1. MgCa3Se4 (Imm2): LDA (remark: doubtful: the cell and its end members may not have kept one structure) excess enthalpy over a mechanical mixture of P63mc MgSe and P63mc CaSe 29.93 meV atom⁻¹
2. CaMg3Se4 (Cm): GGA-PBEsol (remark: doubtful: the cell and its end members may not have kept one structure) excess enthalpy over a mechanical mixture of P63mc MgSe and P63mc CaSe 63.51 meV atom⁻¹
3. MgCaSe2 (C2/m): GGA-PBEsol (remark: doubtful: the cell and its end members may not have kept one structure) excess enthalpy over a mechanical mixture of P63mc MgSe and P63mc CaSe 28.30 meV atom⁻¹